First-principles data

* hydroxylated monoclinic ZrO2(-111), with 4.5 bridging OH per nm², methoxo(methyl)bis(methylcyclopentadienyl)hafnium adsorbed, 1.33 nm² cell: transition-state theory on r2SCAN+rVV10 (remark: not checked against measurements; includes a rearrangement of the surface) molecular desorption activation energy from the local Arrhenius slope at 250 °C 1.49 eV, log10 of the prefactor of molecular desorption in s⁻¹ at 250 °C 21.6, log10 of the rate coefficient for molecular desorption in s⁻¹ at 150 °C 3.8, log10 of the rate coefficient for molecular desorption in s⁻¹ at 250 °C 7.2, log10 of the rate coefficient for molecular desorption in s⁻¹ at 350 °C 9.5, log10 of the rate coefficient for molecular desorption in s⁻¹ at 450 °C 11.2
* alpha-quartz silicon(IV) oxide (space group P3221), Os at the Si position, spin-polarized, total moment 2 μB at charge state -2 and 3 μB at charge state -3: DD-r2SCAN + one-dimensional multiphonon theory with HSE06 coupling (remark: a lower electronic state was found; an unsure charge correction; the repulsion is overstated; such values missed their lab check badly, and real capture can be far faster) direct non-radiative multiphonon capture cross-section for electrons at 300 K, defect initially in charge state -2 1e-22 cm²
* Zr3Al4C6 (zirconium aluminum carbide) (space group R-3m), structure optimized with r2SCAN: LAK product of bulk resistivity and electron mean free path for current along a, with constant mean free path 28.2 ×10⁻¹⁶ Ω m², resistivity–mean free path product for transport along c, constant-λ approximation 233 ×10⁻¹⁶ Ω m², ρ·λ (constant-MFP model, with ρ taken as 3/Tr σ) 39.9 ×10⁻¹⁶ Ω m²
* CH2CHCHCH2(ads) → CH2CHCHCH(ads) + H(ads) on the Ru(10-11) surface: rev-vdW-DF2 d_TS(C-H), breaking bond 1.61 Å, ν_imag of the transition state (magnitude, slab frozen) 859 1/cm, net atomic Bader charges summed over the adsorbate in the transition state -0.61 e, zero-point energy correction to the forward activation energy -0.13 eV
* *SiCl2 → *SiCl + *Cl on C54-TiSi2(111) (Si-terminated): rev-vdW-DF2 (remark: not checked against measurements) reaction energy with each species adsorbed separately 0.12 eV
* first saddle point on the reaction path for W–O bond rupture by NH3 in water-solvated WO2(OH)-OWO2OH (cluster model for WO3), 3 further explicit waters, etchant at 1 mol/L, a path on which the metal first binds the new group; at this point: W-N forms and H transfer: B3LYP-D4/C-PCM internuclear distance of the scissile W–O bond to the leaving group 1.874 Å, modulus of the imaginary frequency ω_i 207 1/cm, r(W–N, forming) 3.067 Å, bond angle between the attacking and departing groups 76 degrees
* bare Cu(111), reaction Hf(NMe2)4 → C8H23HfN4* + H* (by C-H scission; Hf(NMe2)4 = tetrakis(dimethylamido)hafnium) at a full inhibitor layer of CF3COOH (bound by CF3COOH → C2O2F3* + ½ H2; 6.1 per nm²), 1.48 nm² cell, gas at 10 Pa: transition-state theory on r2SCAN+rVV10 (remark: not checked against measurements; a higher saddle may lie on the way; a product has no bond to the surface, and might desorb; a surface atom is drawn up, over an unknown barrier; an unconfirmed saddle; the inhibitors move aside, over an unknown barrier; with estimated vibrations) base-10 logarithm of the reverse rate coefficient in s⁻¹ at 250 °C -7.5
* zincite (zinc monoxide), S at the O position complexed with an O vacancy defect, q = +2: r²SCAN (remark: such values missed their lab check) O 1s binding energy shift relative to defect-free bulk in the initial-state approximation (single atom 2.9 Å from the defect centre) 0.95 eV, O 1s core-electron binding energy shift ΔCEBE referenced to defect-free bulk (initial-state model, mean of 2 atoms at a distance of 3.6 Å from the defect centre) 1.02 eV, O 1s binding energy shift relative to defect-free bulk in the initial-state approximation (single atom 3.9 Å from the defect centre) 1.07 eV, O 1s core-electron binding energy shift ΔCEBE referenced to defect-free bulk (initial-state model, mean of 2 atoms at a distance of 4.2 Å from the defect centre) 0.96 eV, O 1s core-electron binding energy shift ΔCEBE referenced to defect-free bulk (initial-state model, mean of 2 atoms at a distance of 4.5 Å from the defect centre) 0.92 eV
* the gas-phase dissociative electron attachment e⁻ + CClBrI2 → CClI2 + Br⁻: PBE0-D3(BJ)//ωB97X-D3(BJ) (remark: not checked against measurements) thermodynamic threshold (T = 0 K) -1.16 eV
* aqueous conversion of [Co(C3H2O4)(H2O)4]⁺ (octahedral, singlet, ligand bound by 2 carboxyl O) to [Co(C3H3O4)(OH)(H2O)4]⁺ (octahedral, quintet, ligand bound by 1 carboxyl O, protonated at carboxyl O), balanced by liquid water; ligand, in any protonation state: malonate: ωB97M-V/SMD//B3LYP-D4 with no outer waters (remark: not checked against measurements) ΔG° at 25 °C 50.2 kJ mol⁻¹
* free pair of neutral aluminum and krypton atoms, lowest electronic state found, classical scattering, repulsive part of the potential, vs. center-of-mass energy: scalar-relativistic PBE0 (remark: not checked against measurements) momentum-transfer cross section at 100 eV 3.79 Å², momentum-transfer cross section at 300 eV 2.06 Å², momentum-transfer cross section at 1000 eV 0.999 Å², momentum-transfer cross section at 3000 eV 0.456 Å²
* the reaction Al(acac)* → Al* + acac* on Al/Sc-terminated Al3Sc(111), acac: acetylacetonate: rev-vdW-DF2 (remark: DFT didn't follow the whole path) d_TS(Al-C), breaking bond 3.24 Å, ν_imag of the transition state (magnitude, slab frozen) 38 1/cm, net atomic Bader charges summed over the adsorbate in the transition state -2.26 e, zero-point energy correction to the forward activation energy -0.06 eV
* adsorbed OH on the Al/Rh-terminated (110) surface of RhAl, 1.01 nm² of surface per periodic cell: optB88-vdW//rev-vdW-DF2 (remark: not checked against measurements; the surface itself rearranges) average formation energy per adsorbed species at 9.9 per square nanometre, relative to H2O and H2 in the gas phase -0.85 eV, average formation energy per adsorbed species at 11.9 per square nanometre, relative to H2O and H2 in the gas phase -0.86 eV, average formation energy per adsorbed species at 13.8 per square nanometre, relative to H2O and H2 in the gas phase -0.82 eV
* gaseous NHEt, name: ethylaminyl radical: ωB97M-V without VV10//ωB97X-D3(BJ) μ_tot 1.91 D
* ruthenium monoaluminide (space group Pm-3m), Mo randomly substituted for Al, defect-to-lattice-site ratio 2.8:100, corresponding to 6% of the aluminum positions: LDA on PBEsol geometries density of states at the Fermi level 0.75 states/(eV atom)
* bare Rh(111), surface Rh atom (bonded to 9 Rh, and to P of the adsorbate; level with the adsorbate-free surface's top heavy atom; one of 2 alike) beside reacted PCl3 (split into P (on Rh) and 3 × Cl (on Rh)), coverage 1.01 per nm²: r2SCAN on r2SCAN+rVV10 geometries (remark: other products may be lower) ground-state Bader charge of Rh -0.10 e, net Bader charge of the core-ionized rhodium atom, core-hole charge included -0.21 e, CLS_max − CLS_min for Rh 3d5/2 over like atoms (initial state) 0.06 eV